We ran ωB97X-D3(BJ) on gaseous B(vinyl)3⁻ (doublet, anion of: trivinylborane) and found that its net Hirshfeld charge on the B atom is -0.01 e, its Hirshfeld charge on each vinyl ligand is -0.33 e, its Hirshfeld N_α − N_β for the B atom is 0.30 and its Hirshfeld spin population on each vinyl ligand is 0.23. When gaseous BCl3(NCMe)⁺ (doublet, cation of: (acetonitrile)trichloroboron) is calculated with ωB97X-D3(BJ), the net Hirshfeld charge on the B atom is 0.15 e, the algebraically smallest Hirshfeld charge of an individual chlorine atom is -0.02 e, the most positive chlorine Hirshfeld atomic charge is 0.17 e, the Hirshfeld charge on the acetonitrile ligand is 0.53 e, the Hirshfeld N_α − N_β for the B atom is 0.02 and the minimum Hirshfeld spin population on any Cl atom is 0.00. When gaseous BH3(thf)⁺ (doublet, cation of: trihydrido(tetrahydrofuran)boron) is calculated with ωB97X-D3(BJ), the net Hirshfeld charge on the B atom is 0.16 e, the min. Hirshfeld charge, single terminal H on central B is -0.02 e, the max q_Hirshfeld(terminal H on central B) is 0.09 e, the Hirshfeld charge on the tetrahydrofuran ligand is 0.69 e, the Hirshfeld N_α − N_β for the B atom is 0.37 and the lowest net Hirshfeld spin on a single-atom hydrogen ligand of the boron center is 0.01. When gaseous BH2(OtBu)⁺ (doublet, cation of: (tert-butoxy)borane) is calculated with ωB97X-D3(BJ), the net Hirshfeld charge on the B atom is 0.34 e, the Hirshfeld partial charge of each terminal H ligand at the B center is 0.07 e, the q_Hirshfeld(OtBu) is 0.52 e, the Hirshfeld N_α − N_β for the B atom is 0.10, the integrated spin density per monoatomic H ligand of the central B (Hirshfeld partitioning) is 0.16 and the sum of Hirshfeld atomic spin populations over the tert-butoxido ligand is 0.58. When gaseous BCl(NMe2)2 (name: chlorobis(dimethylamino)borane) is calculated with ωB97X-D3(BJ), the net Hirshfeld charge on the B atom is 0.18 e, the net Hirshfeld charge on the Cl atom is -0.13 e and the Hirshfeld charge on each NMe2 ligand is -0.03 e. We ran ωB97X-D3(BJ) on gaseous BH(NMe2)2⁺ (doublet, cation of: bis(dimethylamino)borane) and found that its net Hirshfeld charge on the B atom is 0.19 e, its q_Hirshfeld(terminal H on central B) is -0.03 e, its lowest charge on any dimethylamino ligand from Hirshfeld population analysis is 0.40 e, its highest charge on one dimethylamino ligand from Hirshfeld population analysis is 0.44 e, its Hirshfeld N_α − N_β for the B atom is -0.05 and its Hirshfeld atomic spin population of the lone hydrogen atom on the central boron is 0.00. When gaseous BH2(NH2) (name: aminoborane) is calculated with ωB97X-D3(BJ), the net Hirshfeld charge on the B atom is 0.12 e, the Hirshfeld partial charge of each terminal H ligand at the B center is -0.07 e and the stockholder (Hirshfeld) charge on the amido ligand is 0.01 e. When gaseous BClI (name: chloroiodoboron) is calculated with ωB97X-D3(BJ), the net Hirshfeld charge on the B atom is 0.03 e, the net Hirshfeld charge on the Cl atom is -0.03 e, the net Hirshfeld charge on the I atom is 0.00 e, the Hirshfeld N_α − N_β for the B atom is 0.71, the Hirshfeld N_α − N_β for the Cl atom is 0.13 and the Hirshfeld N_α − N_β for the I atom is 0.17. We ran ωB97X-D3(BJ) on gaseous BOBr (name: bromooxoboron) and found that its net Hirshfeld charge on the B atom is 0.28 e, its net Hirshfeld charge on the O atom is -0.36 e and its net Hirshfeld charge on the Br atom is 0.07 e. We ran ωB97X-D3(BJ) on gaseous BH2(SiMe3)⁻ (doublet, anion of: (trimethylsilyl)borane) and found that its net Hirshfeld charge on the B atom is -0.33 e, its Hirshfeld partial charge of each terminal H ligand at the B center is -0.14 e, its Hirshfeld charge on the trimethylsilyl ligand is -0.40 e, its Hirshfeld N_α − N_β for the B atom is 0.63, its integrated spin density per monoatomic H ligand of the central B (Hirshfeld partitioning) is 0.05 and its Hirshfeld spin population on the trimethylsilyl ligand is 0.27. When gaseous BHI2 (name: diiodoborane) is calculated with ωB97X-D3(BJ), the net Hirshfeld charge on the B atom is 0.06 e, the net Hirshfeld charge on the H atom is -0.04 e and the per-atom I Hirshfeld charge is -0.01 e. When gaseous BF(NH3) (name: amminefluoroboron) is calculated with ωB97X-D3(BJ), the net Hirshfeld charge on the B atom is 0.02 e, the net Hirshfeld charge on the F atom is -0.10 e and the Hirshfeld partial charge of the ammonia ligand is 0.07 e.